We ran rev-vdW-DF2 on the reaction Ni(CH2CHCH2)(CH2CHCH)* → Ni(CH2CHCH2)* + CH2CHCH* on Al/Ni-terminated NiAl(110) (remark: this method missed its lab check; the saddle has no imaginary mode on a rigid slab) and found that its reaction barrier measured from the adsorbed reactant is 0.64 eV.

When the reaction CH2C(O)CHC(CH2)O* → CH2C(O)CHC(CH)O* + H* on Co(0001) is calculated with r2SCAN+rVV10//rev-vdW-DF2 (remark: the same calculation in rev-vdW-DF2 missed its lab check), the reaction barrier measured from the adsorbed reactant is 0.98 eV.

When SiClN(CH3)2* → N(CH3)2* + SiCl* on the Si-terminated (10-11) surface of hexagonal MoSi2 is calculated with r2SCAN+rVV10//rev-vdW-DF2 (remark: the same calculation in rev-vdW-DF2 missed its lab check; the surface itself rearranges), the reaction barrier measured from the adsorbed reactant is 0.46 eV.

We ran r2SCAN+rVV10//rev-vdW-DF2 on the reaction chain-C6* → CCCC* + C2* on Al-terminated γ-TiAl(110) (chain-C6: a chain of bare carbon atoms) (remark: the same calculation in rev-vdW-DF2 missed its lab check; the slab's lower magnetic state isn't used) and found that its reaction barrier measured from the adsorbed reactant is 1.08 eV.

We ran optB88-vdW//rev-vdW-DF2 on Mo(NH)Cl* → MoCl* + NH* on the Mo/N-terminated β-Mo2N(001) surface (remark: the same calculation in rev-vdW-DF2 missed its lab check) and found that its reaction barrier measured from the adsorbed reactant is 1.28 eV.

We ran r2SCAN+rVV10//rev-vdW-DF2 on *Al(CH3)Cl → *Al(CH3) + *Cl over Ru(0001) (remark: the same calculation in rev-vdW-DF2 missed its lab check) and found that its reaction barrier measured from the adsorbed reactant is 0.00 eV.

When the reaction Mo(CH2CHCH2)2* → Mo(CH2CHCH2)* + CH2CHCH2* on Mo(110) is calculated with RPBE//rev-vdW-DF2, the reaction barrier measured from the adsorbed reactant is 0.85 eV.

When the reaction CH2NH2* → CHNH2* + H* on Al/Ir-terminated IrAl(110) is calculated with r2SCAN+rVV10//rev-vdW-DF2 (remark: the same calculation in rev-vdW-DF2 missed its lab check), the reaction barrier measured from the adsorbed reactant is 0.48 eV.

We ran rev-vdW-DF2 on RuCl(CO)* → RuCl* + CO* on C-precovered, Al-terminated RuAl(100) (5.6 C/nm²) (periodic surface cell of 1.07 square nanometres) (remark: this method missed its lab check on clean surfaces' barriers; the surface itself rearranges; the layer rearranges into a higher form than its reference, and a lower one may exist; the barrier may be too high, as the path starts above the reactants' lowest state; the barrier may be too low, as DFT didn't follow the whole path) and found that its reaction barrier measured from the adsorbed reactant is 1.50 eV and its E_a of the reverse step, with the products adsorbed apart as the reference is 1.22 eV.

When the dissociation of adsorbed CH3CHCH2 into adsorbed CH3CHCH and H on the N/Ti-terminated TiN(100) surface is calculated with r2SCAN+rVV10//rev-vdW-DF2 (remark: the same calculation in rev-vdW-DF2 missed its lab check), the reaction barrier measured from the adsorbed reactant is 1.49 eV and the E_a,app (from the gas-phase reactant) is 0.84 eV.

We ran r2SCAN+rVV10//rev-vdW-DF2 on the dissociation of adsorbed AlBr3 into adsorbed AlBr2 and Br on the Al/Sc-terminated Al3Sc(111) surface (remark: the same calculation in rev-vdW-DF2 missed its lab check) and found that its reaction barrier measured from the adsorbed reactant is 0.12 eV and its E_a,app (from the gas-phase reactant) is -1.97 eV.

We ran optB88-vdW//rev-vdW-DF2 on Al(CH3)3I(a) → Al(CH3)2I(a) + CH3(a) on the copper (111) surface (remark: the same calculation in rev-vdW-DF2 missed its lab check; an adsorbate has partly split) and found that its reaction barrier measured from the adsorbed reactant is 0.78 eV.